First-principles data

| formula | system | theory | remark | segregation energy relative to the film center (negative = favorable) [eV per Al] |
|---|---|---|---|---|
| a free-standing (101) film of 6 cation layers cut from tetragonal (P42/nmc) HfO2 | indexed on a 3.6 × 3.6 × 5.2 Å cell, with 2 H2O taken up on each face, doped with 1 Al for Hf and 1 interstitial H per 45 Å² cell, dopants in the outermost cation layer at the face with the lower vacuum level before doping | one-shot HSE06 on r2SCAN+rVV10 orbitals and geometries | the same calculation in r2SCAN+rVV10 missed its lab check; the doped film is only metastable; the doped film is only metastable with the dopants in the middle | -1.484 |